Q: What does r2SCAN+rVV10 give for a shorted MIM capacitor with a wurtzite Al<sub>0.67</sub>Sc<sub>0.33</sub>N(0001) dielectric and Pt(111) electrodes (8 cation planes thick, ordered alloy with zigzag chains of the rarer cation, fcc Pt strained to fit the film, abrupt single-domain model, polarized from bottom to top, with one added N atom in the layer of cation plane 4 from the bottom, one per 55 Å², neutral cell) (remark: not checked against measurements)?
A: The formation energy of the added N (relative to N2 at 0 K, uncorrected) is 3.13 eV, the number of electrons that the defect gives the bottom electrode's own atoms (Bader) is -0.08, the number of electrons that the defect gives the top electrode's own atoms (Bader) is -0.09 and the Bader charge of the added N is -1.34 e.

Q: What does PBEsol with a finer k-mesh on r2SCAN+rVV10 geometries give for a capacitor at V = 0 (film: wurtzite Al<sub>0.67</sub>Sc<sub>0.33</sub>N (0001), both electrodes: TiN (111) with Ti termination) (8 cation planes thick, ordered alloy with zigzag chains of the rarer cation, rock-salt TiN strained to fit the film, abrupt single-domain model, polarized from bottom to top, with one added N atom in the layer of cation plane 2 from the bottom, one per 55 Å², neutral cell) (remark: not checked against measurements; the electrode is strained by up to 5.6%)?
A: The formation energy of the added N (relative to N2 at 0 K, uncorrected) is 1.45 eV.